Calculated properties

* PtHg (space group P4/mmm): HSE06 hybrid DFT mean density of states in a window of roughly ±0.2 eV centred on EF 0.204 states/eV per atom, mean Fermi velocity ⟨vF⟩ 13.00 10⁵ m/s
* TaNbCrRu, (110)-cut slab, thickness ≈ 11 Å, Mn substituted for the outermost Cr: r2SCAN meta-GGA electron work function 4.59 eV
* CrRh2, (10-10) film, about 12 Å thick: r2SCAN meta-GGA (remark: doubtful) electron work function 4.79 eV
* Sc4GeBiTe2 (space group P2/m): DFT-LDA (remark: doubtful: it includes the strain energy of another functional's geometry) ΔEf -1.03 eV per atom
* Mg2Sc3GaO8 (space group Cm), S substituting for O (site 5 of 8), 1 in 16: r2SCAN meta-GGA lattice parameter along the a axis 17.68 Å, unit-cell edge length b 3.356 Å, c lattice constant 5.804 Å, ⟨d⟩ from the doped site to its 4 NNs 2.429 Å, atomic volume change ΔΩ/Ω0 4.750 %
* Nb5Se4 (001) (space group I4/m), 3.4 Å thick film: MS0 electron work function 3.88 eV
* Mg5STeSe3 (space group Cm): PET-MAD-S 1.6 (machine-learned potential) vt (polycrystal) 2.326 km/s, Debye temperature (elastic) 259.3 K
* NbWMo6 (space group P4/mmm), neutral antisite niobium on the tungsten sublattice, 32-atom supercell: r2SCAN meta-GGA mean density of states in a window of roughly ±0.4 eV centred on EF 0.464 states/eV per atom
* TaMnRuGa (110) (space group F-43m), 6.4 Å thick film: HSE06 hybrid DFT mean density of states in a window of roughly ±0.2 eV centred on EF 0.286 states/eV per atom, spin polarization around the Fermi energy -11.17 %, maximum local spin moment 4.047 Bohr magnetons
* MgLaSc2Pd4 (space group R-3m): HSE06 hybrid DFT (remark: doubtful: it includes the strain energy of another functional's geometry) ΔEf -0.93 eV per atom
* Pd6Cu2Ge (10-10) (space group P-62m), 12.5 Å thick film: MACE-MPA-0 (machine-learned potential) surface energy σ 1.34 J/m2
* Ti2Pd2In, (100)-cut slab, thickness ≈ 11 Å, indices referred to the ordered cell: PBEsol+DMFT computed E_gap 0.00 eV
* Mg6Rh2Pd (10-10) (space group P-3m1), 7.8 Å thick film: HSE06 hybrid DFT mean density of states in a window of roughly ±0.2 eV centred on EF 0.292 states/eV per atom
* Ga3Al3N5P (space group Cm), neutral interstitial aluminum, 36-atom supercell: HSE06 hybrid DFT computed widest band gap in the vicinity of the Fermi level 0.884 eV, computed energy separation between the highest filled and lowest empty states 0.000 eV
* Ca2Ni3CuSi2 (space group P3m1), (11-20) surface, 4.0 Å film: r2SCAN meta-GGA surface energy σ 1.44 J/m2
* Pd10ZnAg (space group C2/m): r2SCAN meta-GGA ΔEf -0.13 eV per atom
* LaPtGe3 (space group I4mm): HSE06 hybrid DFT mean density of states in a window of roughly ±0.4 eV centred on EF 0.226 states/eV per atom
* Pd5Au (space group C2/m), neutral carbon in an interstitial position, 36-atom host supercell, Au-rich regime: DFT (PBEsol) defect formation enthalpy ΔHf 0.76 eV
* YZn4Ga2 (110) (space group Cmmm), 7.7 Å thick film: DFT-LDA electron work function 4.32 eV
* CdZn4S2Te3 (space group Cm), neutral sulfur vacancy (next to 4 Zn), 30-atom cell, chemical potentials of the pure elements: DFT (PBEsol) defect formation enthalpy ΔHf 2.94 eV
* Ge2PtS2Te2, neutral antisite germanium on the platinum sublattice in a sheet, 35-atom supercell: HSE06 hybrid DFT ionisation energy 6.16 eV
* InGa2AsSb2 (010) (space group Cm), 4.3 Å thick film: HSEsol computed E_gap 1.73 eV
* BaCrNiAs2 (space group I-4m2), neutral Ba vacancy, 25-atom cell: DFT (PBEsol) mean density of states in a window of roughly ±0.4 eV centred on EF 0.500 states/eV per atom, spin polarization around the Fermi energy 24.81 %, total spin moment ms of the cell 7.832 Bohr magnetons, maximum local spin moment 1.931 Bohr magnetons
* SrY4Se5 (space group R-3m): PET-OMAD-S (machine-learned potential) bulk modulus B0 73 GPa
* La2W3O12 (space group C2/c): DFT (PBEsol) computed E_gap 3.72 eV
* GeSiCSn (100) (space group Pmm2), 5.4 Å thick film: DFT (PBEsol) surface energy σ 0.86 J/m2
* YNiSn (space group P31m), neutral antisite tin on the nickel sublattice (next to 6 Sn and 3 Y), 27-atom supercell: HSE06 hybrid DFT mean density of states in a window of roughly ±0.4 eV centred on EF 0.274 states/eV per atom
* Hf2V2C3 (space group C2/m): r2SCAN meta-GGA mean density of states in a window of roughly ±0.4 eV centred on EF 0.393 states/eV per atom
* AgHg2BSe4 (space group I-4), magnesium substituting for silver, 1/4 substitution: HSE06 hybrid DFT computed widest band gap in the vicinity of the Fermi level 0.541 eV, computed energy separation between the highest filled and lowest empty states 0.000 eV
* Mn2Fe3 (space group P4/mmm): MVS mean density of states in a window of roughly ±0.4 eV centred on EF 0.802 states/eV per atom, spin polarization around the Fermi energy -60.47 %, maximum local spin moment 3.534 Bohr magnetons
* NaGaSe2 (space group I-42d): DFT (PBEsol) Debye temperature (elastic) 168.2 K
* PdPt3Ge2 (110) (space group Pmc2_1), 9.9 Å thick film: HSE06 hybrid DFT computed E_gap 0.00 eV